First-principles data

According to r²SCAN+rVV10, the band of the O-H stretch of OH bonded to Hf (one mode per cell) at the reacting site after the step O-HfI3* + H2O → O-HfI2(OH)* + HI (earlier: HfI4 binds at O-H and loses I as HI) on low-cristobalite SiO₂(101) (single-silanol coverage: 4.9 nm⁻²) (1.6 nm² cell) (remark: such values missed their lab check in r2SCAN+rVV10; the product may have lower forms) has a harm. freq. of 3806 cm⁻¹, a Morse-estimated fundamental ν_01 of 3621 cm⁻¹ and a ν̃_harm with H replaced by ²H of 2770 cm⁻¹. At the DD-PBE0 on HSE06 geometries level, Zn on Al's site next to Zn on Al's site in wurtzite AlN [P63mc] (charge 0, spin 1, about Cs symmetry, nucleus: N with 3 Al at 1.90 Å and 1 Zn at 2.30 Å, 3.16 Å from the atom with the most spin) (remark: sensitive to the k-mesh) shows a ¹⁴N isotropic hyperfine coupling constant of 9.64 MHz, a ¹⁴N dipolar HFCC A_dip (A∥ = A_iso + 2A_dip) of 15.5 MHz, a C_Q(¹⁴N) of 5.42 MHz and a Voronoi atomic spin population ρ of 0.654 electrons. According to r2SCAN, a sulfur–tin defect pair (S(Si)–Sn(Si)) in Si (silicon) (in its lowest form at each charge) has a ΔV_rel (q = +1, E_F = E_V) of 11.2 Å^3, a relaxation volume of the defect with charge +1, electron chemical potential at the CBM of 8.4 Å^3, a dE_f/dε_∥ ((001) biaxial strain, tension positive, charge state +1, E_F = E_VBM) of -86 meV/%, a strain derivative of the defect formation energy for uniaxial stress along [110] (tensile strain positive), charge state +1, E_F at the VBM, minimum over defect orientations of -50 meV/% and a max ∂E_form/∂ε for [110] uniaxial stress, tension positive, maximum taken over orientations, charge state q = +1, ε_F = VBM of -30 meV/%. At the PBEsol on HSE06 geometries level, a scandium–tantalum defect pair (Sc(Hf)–Ta(Hf)) in monoclinic hafnia (charge -1, spin 1/2, about C1 symmetry, nucleus: Hf with 7 O at 2.04 to 2.24 Å, 3.42 Å from the atom with the most spin) shows a Voronoi atomic spin population ρ of 0.013 electrons. At the r2SCAN level, Co grain-boundary diffusion in the (10-13)[1-210] symmetric tilt GB of HCP Ru (remark: this method missed its lab check) shows a total activation energy for diffusion along [1-210] of 3.08 eV, a total activation energy for diffusion along [30-3-2] of 4.66 eV, an activation energy in the easiest direction minus the bulk value of -1.72 eV and a lowest grain-boundary diffusion activation energy relative to bulk, including the segregation energy of -2.08 eV. At the HSE06 level, a substitutional molybdenum impurity at the zinc site in ZnTe (zinc telluride) (remark: a charge may not be stable) shows a maximum stable charge state, q_max of 2 e. According to RPBE at r²SCAN's lattice, an oxygen–tin defect pair (O(As)–Sn(Ga)) in GaAs (gallium arsenide) (charge 0, C3v symmetry) has a ⟨d(O–Ga)⟩ (defect O, 3 neighbors, 64-site cell, 1 k-point) of 2.023 angstrom. At the LAK on r²SCAN geometries level, an In atom (bonded to 6 O; to 5 O without the defect; 3.77 Å from the defect) at an O vacancy holding one H (charge -1; as H on metal; the missing O was bonded to 2 In and 2 Zn; nearest metals Zn at 1.7 Å, In at 2.2 Å, Zn at 2.3 Å, In at 2.6 Å and Zn at 3.7 Å) in amorphous In-Ga-Zn oxide (In:Ga:Zn = 3:1:1) (remark: such values missed their lab check, which had only other elements; a learned potential made the glass; it may ionize in a larger cell; metals trap two of the electrons, and in HSE06 such forms are almost never as stable as charge +1) shows a C_Q(¹¹⁵In) of 243 MHz. According to RPBE, a single manganese atom on the (100) face of iridium (remark: the same calculation in r2SCAN+rVV10 missed its lab check on metal adatoms) has an adsorption energy relative to the free atom (negative = bound) of -4.026 eV. At the transition-state theory with Eckart tunneling on ωB97M-V//ωB97X-D3(BJ) level, the protonolysis reaction BBr₂OCH₃(g) + CH₃OH(g) → BBr(OCH₃)₂(g) + HBr(g) (remark: this method missed its lab check on rates) shows a log10 k_HPL at 100 °C (k in cm³/molecule/s) of -15.5, a log10 k_HPL at 200 °C (k in cm³/molecule/s) of -15.4, a log10 k_HPL at 300 °C (k in cm³/molecule/s) of -15.3 and a log10 k_HPL at 400 °C (k in cm³/molecule/s) of -15.2. At the r²SCAN+rVV10 level, a surface As atom (bonded to H and 3 In; 0.4 Å below the adsorbate-free surface's top heavy atom) beside the adsorbed product of the step H2 → H* + H* (H2 dissociates at a bond to H) on bare InAs(110) (coverage 0.64 per nm²) (remark: the product may have lower forms) shows a d(As–H) of 1.51 angstrom, a minimum bond distance r_min(As–In) of 2.63 angstrom and a max. As-In bond distance of 2.75 angstrom. According to PBEsol on r²SCAN geometries, vacancy-mediated osmium diffusion in RuAl (ruthenium aluminide) [Pm-3m] (on Al's site, paired with a vacancy of Al) (remark: not checked against measurements; the vacancy wasn't relaxed in its final electronic state; in the lowest pair an atom of Ru has filled the Al vacancy and left its own site empty) has a solute–vacancy binding enthalpy at 0 K (positive when the pair is bound) of 0.75 eV. At the r2SCAN level, Mn migration by the interstitial mechanism in ZrSi2 [Cmcm] (axes c < a < b) shows a Bader charge of Mn in the lowest-energy configuration of -0.67 e, a μ(Mn) in the lowest-energy state of 0 μB, a relaxation volume Ω_rel of the lowest-energy state of 10.5 Å^3 and a minimum Mn-Si distance in the ground state of 2.21 angstrom. According to r2SCAN, an O atom (bonded to 1 In, 1 Ga and 1 Zn; 2.80 Å from the defect) at interstitial H (charge -1; as H on metal; nearest metals In at 1.8 Å, In at 1.9 Å, Zn at 2.8 Å, Ga at 2.9 Å and Zn at 3.2 Å) in amorphous oxide with a metal composition of In:Ga:Zn = 5:1:3 (remark: such values missed their lab check; a learned potential made the glass; usually not the lowest form at this charge) has a NQCC C_Q for ¹⁷O of 4.13 MHz and an electric field gradient asymmetry parameter of 0.35. According to r²SCAN with HSE06 band edges, Se on P's site in InAl3P4 [P-43m] (an ordered alloy, with the pure elements as reservoirs) (remark: not checked against measurements) has a defect formation enthalpy with the Fermi energy at midgap of -0.35 eV and a favoured charge state with the Fermi energy at the middle of the band gap of 1 e. At the HSE06 on r²SCAN+rVV10 geometries level, Hf₀.₇₅Zr₀.₂₅O₂ (polar orthorhombic Pca2₁) doped with Ga on 12.5% of the cation sublattice and charge-balanced by vacancies on 3.12% of O sites (stress-free, one quasi-random Hf21Zr7Ga4O62 cell, uniform polarization reversal with oxygen crossing the cation planes, through Pbcm) (remark: includes an atom's hop to another site) shows a calculated electronic band gap (at the transition state) of 5.20 eV.